Computed values

r2SCAN meta-GGA gives the recoil ejection of InCl from the surface of HCl-modified (0.9 nm⁻²) reconstructed a-InGaZnO4 surface with OH (outward momentum normal to the surface imparted to the entire InCl moiety, attached via 5 In–O bonds with its In lying 1.94 Å beneath the topmost atom, 1.16 nm² simulation cell, 0 K) (remark: a learned potential made the glass) a mean length of its In-O bonds to the surface before the kick of 2.22 Å, a d(In-Cl) within the group, prior to the kick of 2.41 Å, a net Bader charge on the group before the kick of 1.23 e, a q(In) of the kicked atom (Bader partitioning, before recoil) of 1.89 e and a mean Bader charge on the bonded O neighbors before the kick of -1.29 e.